Calculated properties

| formula | space group | system | theory | result | lab value |
|---|---|---|---|---|---|
| ordered In0.5Al0.5P | #6 | silicon at the phosphorus position (Si_P) (site 1 of 6), 1 of 12 replaced | WC | calculated largest energy gap near the Fermi level 0.924 eV; calculated HOMO-LUMO gap 0.000 eV | In0.5Al0.5P (alloy, F-43m): smallest direct gap = 2.61 eV (film, 6e+17 carriers per cm³, p-type cladding layer in laser structure, photoreflectance) |
| GdMnGe2O7 | #67 | sulfur at the oxygen position (S_O) (next to 2 Ge), 1 of 28 replaced | RS-DDH | calculated largest energy gap near the Fermi level 2.899 eV; calculated HOMO-LUMO gap 2.899 eV; net magnetic moment of the simulation cell (spin only) 44 μ_B; largest local magnetic moment (spin contribution) 6.935 μ_B | - |